Q: What does DD-PBE0 on HSE06 geometries give for Mo on Si's site in diamond cubic Si (Fd-3m) (charge -1, spin 1/2, about D2d symmetry, nucleus: Si with 4 Si at 2.35 to 2.36 Å, 3.87 Å from the atom with the most spin, mean of 4 alike)?
A: The net spin within the atom's Voronoi cell is 0.017 electrons.

Q: What does r2SCAN on HSE06 geometries give for a F_C center in 4H-carborundum (P6_3mc) (4H polytype, charge 0, spin 1/2, on the quasi-cubic site of C, about Cs symmetry, nucleus: C with 4 Si at 1.83 to 1.89 Å, 1.83 Å from the atom with the most spin, mean of 2 alike)?
A: The net spin within the atom's Voronoi cell is 0.029 electrons.

Task: estimate the PBEsol on HSE06 geometries result for V_O–Ti_Hf in monoclinic hafnium dioxide (charge 0, spin 1, on the O site with 3 Hf at a mean 2.08 Å, about C1 symmetry, nucleus: Ti with 6 O at 2.04 to 2.26 Å, part of the defect and with the most spin).
Answer: net spin within the atom's Voronoi cell 1.208 electrons